DFT results

CaO3Sn [No. 38]; MACE-MPA-0+D3(BJ) (machine-learned potential); energy relative to the Pm-3m phase -26.40 meV per atom
AlGaIn2OS5 [No. 8], ε = -3.6% along [010], all other strain components zero; DFT (PBEsol); E(ε) − E(0) 11.77 meV per atom; uniaxial stress (tension positive) -5.596 GPa